When In4As2Se3 [P3m1] is calculated with r²SCAN+rVV10, the total magnetic moment per atom is 0.00 Bohr magnetons per atom.
We ran DFT-PBE on CsAuS (cesium gold sulfide) [Cmcm] and found that its total magnetic moment per atom is 0.00 Bohr magnetons per atom.
We ran DFT-PBE on double perovskite ScCa2SbO6 and found that its total magnetic moment per atom is 0.00 Bohr magnetons per atom.
When KPtTe (potassium platinum telluride) [Pmma] is calculated with r²SCAN+rVV10, the total magnetic moment per atom is 0.00 Bohr magnetons per atom.
We ran DFT-r2SCAN on MgRu2Sb (magnesium ruthenium antimonide) [Fm-3m] and found that its total magnetic moment per atom is 0.00 Bohr magnetons per atom.
When HfSe2O6 [C2/m] is calculated with r²SCAN+rVV10, the total magnetic moment per atom is 0.00 Bohr magnetons per atom.
When CeCoSi2 [Cmcm] is calculated with DFT-r2SCAN, the total magnetic moment per atom is 0.00 Bohr magnetons per atom.
When Zr2CuH2 [I4/mmm] is calculated with r²SCAN+D3, the total magnetic moment per atom is 0.00 Bohr magnetons per atom.
We ran DFT-PBE on ScV2Si2 (scandium vanadium silicide) [I4/mmm] and found that its total magnetic moment per atom is 0.00 Bohr magnetons per atom.
We ran r²SCAN+rVV10 on CsSrBi intermetallic [F-43m] and found that its total magnetic moment per atom is 0.00 Bohr magnetons per atom.
We ran DFT-r2SCAN on Sc2PtSn2 intermetallic [Immm] (remark: the magnetic order is undecided) and found that its total magnetic moment per atom is 0.08 Bohr magnetons per atom.
When CsAgTe [Pnma] is calculated with DFT-r2SCAN, the total magnetic moment per atom is 0.00 Bohr magnetons per atom.